Simulation summary

At the transition-state theory on HSE06-D3(BJ)//r²SCAN+rVV10 with a CCSD(T) cluster correction level, the etch step (*O)3Si(OH) + HCl(g) → (*O)3SiCl + H2O(g) (HCl replacing OH) on amorphous SiO2 with a surface concentration of 1.4 free –OH sites/nm² (surface Si with pre-reaction bonds to O of 1.62, 1.63, 1.65 and 1.66 Å, of which the 1.62 Å one breaks, lateral cell area 1.45 nm²) (remark: r2SCAN+rVV10 missed its lab check on barriers; one patch of a glass that a learned potential made; one site of one small amorphous model; the surface is metastable, as it has a lower form) shows a log10 of the rate of crossing the barrier in s⁻¹ (from the gas at 1 Torr, per free site, 25 °C) of -14.6, a log10 of the rate of crossing the barrier in s⁻¹ (from the gas at 1 Torr, per free site, 250 °C) of -7.3, a log10 of the rate of crossing the barrier in s⁻¹ (from the gas at 1 Torr, per free site, 600 °C) of -3.4, a log10 of the rate constant of crossing the barrier in s⁻¹ (from the adsorbed state, 25 °C) of -10.6, a log10 of the rate constant of crossing the barrier in s⁻¹ (from the adsorbed state, 250 °C) of -1.1 and a log10 of the rate constant of crossing the barrier in s⁻¹ (from the adsorbed state, 600 °C) of 3.9.
At the ωB97M-V/SMD//B3LYP-D4 level, the Si(GeH3)F2-GeH3 + H2O2 reaction in water (Si–Ge bond oxidation, cluster model of SiGe) (with 3 extra water molecules treated explicitly, 1 mol L⁻¹ etchant, oxidation via a multistep mechanism) (remark: this method missed its lab check; ωB97M-V's barriers for Ge and SiGe are far above those from measured etch rates) shows a Gibbs energy barrier at 25 °C (largest rise from the reactants or any minimum reached first) of 76.2 kJ/mol, a log10 of the Eyring rate per bond in s⁻¹ (25 °C, 1 mol/L of etchant) of -0.6 and a log10 of the second-order Eyring rate constant per bond in L mol⁻¹ s⁻¹ (25 °C, dilute limit) of -0.6.
According to DFT (r2SCAN), the Sn_Ga–H_i center in zinc-blende gallium monoarsenide (F-43m) (charge 0, C3v symmetry, local vibrational mode: the 2nd highest of 2, a bend or wag of H across its bond to Sn, 2-fold degenerate) has a harmonic wavenumber of 730 cm-1, a harmonic wavenumber (64-site cell, one k-point) of 748 cm-1 and a harmonic wavenumber (D in place of the defect's H) of 519 cm-1.
According to DFT (PBEsol), the 180° (010) wall between ferroelectric domains of Pca21 orthorhombic HfO2 (tetragonal motif and polar-layer registry both preserved, strains ε_aa = -1.5% and ε_bb = 0% transverse to the polarization) (remark: not checked against measurements) has a wall energy of 415.6 mJ/m², a barrier for the whole wall to move one step (with oxygen staying in its cation tetrahedron) of 47.2 mJ/m² and a change in polarization across the wall (with oxygen staying in its cation tetrahedron) of 113.1 μC/cm².
According to HSE06 on r²SCAN geometries, an O atom (bonded to 1 Ga and 3 Zn; 2.64 Å from the defect) at an O vacancy holding two H (charge 0; as two H on metals; the missing O was bonded to 2 Ga and 1 Zn; nearest metals Ga at 1.8 Å, Zn at 1.9 Å, Ga at 2.2 Å, Zn at 3.2 Å and Ga at 3.2 Å) in Ga-Zn-O in the amorphous phase (Ga:Zn at. ratio 1:1) (remark: such values missed their lab check; a learned potential made the glass) has a quadrupole coupling C_Q of ¹⁷O of -3.14 MHz.
At the r²SCAN on r²SCAN+rVV10 geometries level, a surface O atom (bonded to 5 La; 3.2 Å below the surface's top heavy atom; one of 4 alike) of hydroxylated hexagonal La2O3(0001), with 10.0 OH per nm² (remark: one of several forms of this termination; the surface is metastable, as it has a lower form) shows a Bader charge of O (ground state) of -1.37 e and a range of the initial-state O 1s shifts over the like atoms (highest less lowest) of 0.25 eV.
At the DD-PBE0 on HSE06 geometries level, a vacancy of Ge next to a vacancy of Si in zinc-blende SiGe (F-43m) (an ordered alloy, charge -1, spin 1/2, about C1 symmetry, nucleus: Ge with 3 Si at 2.39 to 2.41 Å, with the most spin) (remark: the ground state is unsure; sensitive to the k-mesh; rough, as it's sensitive to the k-mesh; the isotropic part lacks core polarization) shows an isotropic ⁷³Ge hyperfine coupling a of -81.0 MHz and an axial ⁷³Ge hyperfine coupling b (A∥ = a + 2b) of -10.0 MHz.
At the r²SCAN+rVV10 level, Cu(111)-supported Mg4 cluster (lowest-energy 3D or upright configuration) shows a shortest Mg-Mg distance within the cluster of 3.00 Å, a shortest distance to a surface Cu atom of 2.47 Å, a net Bader charge on the cluster of 2.65 e, a net Hirshfeld spin moment on the cluster of 0.0 μB and an adhesion energy against the free cluster frozen in this shape (positive if bound) of 5.31 eV.
According to hybrid DFT (HSE06), oxygen ad-atom on a single freestanding sheet of 2H-phase WSe2 has a most stable charge with Fermi level in mid gap of 0.00 e and an only stable charge of 0.00 e.
At the optB86b-vdW on r²SCAN geometries level, an Y_Ni center in NiSi (nickel monosilicide) (Pnma) (remark: not checked against measurements) shows a solution energy (against bulk Y and bulk Ni) of 3.26 eV.
At the r²SCAN+rVV10 level, tetragonal (P4mm) PbTiO3(001) sandwiched between SrO-terminated SrRuO3(001) electrodes under short-circuit conditions (17 cation planes thick, ending in TiO2, cubic perovskite SrRuO3 strained to fit the film, abrupt single-domain model, with Zr in place of all the outermost cations at its top interface, polarized away from the top interface) (remark: not checked against measurements; sensitive to spin; carriers spilled into the film in r2SCAN+rVV10, so barriers and fields reflect a pinned band edge, not the interface; sensitive to spin in the reference capacitor; carriers spilled into the film in r2SCAN+rVV10, so barriers and fields reflect a pinned band edge, not the interface in the reference capacitor) shows a shift of the top interface's electron barrier from the stoichiometric interface's of -0.48 eV.
According to RPBE//rev-vdW-DF2, the reaction Si2H6* → SiH3SiH2* + H* on Mo(110) precovered with 10.7 F per nm² (1.12 nm² cell) (remark: the layer rearranges into a higher form than its reference, and a lower one may exist; the layer has a lower arrangement that the search missed) has a reverse activation barrier from the separately adsorbed products of 2.32 eV.